With PBE, we obtain for orthorhombic Ta4VB5 in Cmcm, no. 63 a density of 12.57 g/cm³, an energy above competing phases of 24 meV/atom, a cohesive energy of 7.72 eV/atom and a states at Fermi level of 0.25 per eV per atom.

Calculations on tetragonal Cr4SiB4 in P42/mmc, no. 131 (spin polarization neglected) with PBE yield a formation energy of -0.46 eV/atom.

With r²SCAN, we obtain for orthorhombic Gd2O3 in Pnma, no. 62 a largest atomic moment of 6.87 μB, a magnetisation of 0.00 T and a lead of parallel spins over the best other order of -4 meV per magnetic atom.

Calculations on orthorhombic Ca2HfTe4 in Cmmm, no. 65 with r2SCAN+rVV10 yield a formation energy of -1.46 eV/atom.